Computed values

Calculations on the Hf-Nb-Al compound HfNbAl4 [No. 216] with WC yield a formation energy per atom of -0.36 eV/atom.

With DFT-PBEsol, we obtain for Sc2S2Te [No. 71] a formation energy per atom of -1.72 eV/atom.

With DFT-PBEsol, we obtain for ZrRu6Si4 (zirconium ruthenium silicide) [No. 187] a formation energy per atom of -0.60 eV/atom.

With DFT-PBEsol, we obtain for Al5N4As [No. 44] a formation energy per atom of -1.07 eV/atom.

Calculations on Ta2Co [I4/mcm] with MS-PBEl (remark: doubtful: it includes the strain energy of another functional's geometry) yield a formation energy per atom of -0.24 eV/atom.

Calculations on Cd2Si2PSbAs2 [C2] with DFT-HSE06 yield a formation energy per atom of -0.15 eV/atom.

Calculations on SrCd2Si2 (strontium cadmium silicide) [No. 139] with DFT (LDA) yield a formation energy per atom of -0.31 eV/atom.

With DFT-HSE06, we obtain for NbHf2C2N [No. 107] (remark: doubtful: it includes the strain energy of another functional's geometry) a formation energy per atom of -1.20 eV/atom.